DFT results

4H-SiC, Ni dopant on a Si site, lowest formation energy configuration for each q
functional: DD-r2SCAN
remark: not checked against measurements
lowest principal value of the elastic dipole tensor for q = -2, EF = E_VBM (positive = expansive): 3.2 eV
intermediate principal double-force moment of the defect (elastic dipole, positive = expansive), charge -2, Fermi level at the top of the valence band: 3.2 eV
largest principal value of the elastic dipole tensor in charge state -2 with the Fermi level at the VBM (positive for lattice expansion): 15.5 eV

alpha-quartz SiO2 (P3_221, no. 154), O–O complex (O_i–O_i), lowest formation energy configuration for each q
functional: DD-r2SCAN
remark: the supercell may bias an open shell's anisotropy; not checked against measurements
lowest principal value of the elastic dipole tensor for q = -1, EF = E_VBM (positive = expansive): 6.5 eV
intermediate principal double-force moment of the defect (elastic dipole, positive = expansive), charge -1, Fermi level at the top of the valence band: 8.2 eV
largest principal value of the elastic dipole tensor in charge state -1 with the Fermi level at the VBM (positive for lattice expansion): 13.5 eV